Calculated properties

* single N atom inserted into amorphous Ru80P20, saddle point that sets the percolation threshold energy in one cell, nearby Ru at 1.87, 1.89 and 1.93 Å: DFT (r2SCAN) (remark: a learned potential made the glass) imaginary vibrational frequency of N in the fixed host (lowest of three modes) 330 cm⁻¹, vibrational frequency of N in the fixed host (middle of three modes) 559 cm⁻¹, vibrational frequency of N in the fixed host (highest of three modes) 815 cm⁻¹